Q: What does MACE-MPA-0 (machine-learned potential) give for Au substituting for Pt in HfPtNi4 (F-43m) (1 in 4)?
A: The energy of substitution is 0.5 eV.

Task: estimate the DFT-PBEsol result for Cl substituting for F in Rb2NaTiF6 (Fm-3m) (1 in 24).
Answer: energy of substitution 2.3 eV

Q: What does SevenNet-0 (machine-learned potential) give for Ge substituting for Sn in Ag7Sn (Fm-3m) (1 in 4)?
A: The energy of substitution is 0.3 eV.

Task: estimate the DFT-PBEsol result for N substituting for O (5-fold site) in Sr2ZnTeO6 (C2/m) (1 in 24).
Answer: energy of substitution 5.0 eV

Task: estimate the optB88-vdW result for In substituting for Na (InNa) (site 1 of 2) in C14 Laves phase BaNa2 (P63/mmc, hexagonal) (sublattice concentration 1/24) (remark: doubtful: it includes the strain energy of another functional's geometry).
Answer: energy of substitution -0.7 eV

Q: What does OFR2 give for Sb substituting for Ge (SbGe) (next to 2 Ni and 1 Pt) in Ge4NiPtZr2 (Pm, monoclinic) (sublattice concentration 1/16) (remark: doubtful: it includes the strain energy of another functional's geometry)?
A: The energy of substitution is 0.2 eV.

Task: estimate the DFT (LDA) result for Sb substituting for Al (SbAl) (next to 3 C) in Al8C3N4 (R-3m, rhombohedral) (sublattice concentration 1/24) (remark: doubtful: it includes the strain energy of another functional's geometry).
Answer: energy of substitution 4.3 eV

Task: estimate the DFT-PBEsol result for Sn substituting for In (SnIn) (site 1 of 3) in GaIn5Sb6 (Pmm2, orthorhombic) (sublattice concentration 1/20) (remark: doubtful).
Answer: energy of substitution 0.4 eV